First-principles data

r²SCAN run on Ru diffusion along the coincidence interface of Cu(111) with Ru(0001), heterointerface cell of 13:12 surface cells at 16.1°, Ru lattice strained to fit by -2.7% and -2.7% (remark: this method missed its lab check; an idealized interface) finished: excess energy of Ru on a substitutional site over the most favorable Ru configuration there = 0.00 eV, relative energy of the substitutional Ru–vacancy pair on Cu sites, referenced to the most stable Ru state there = 0.79 eV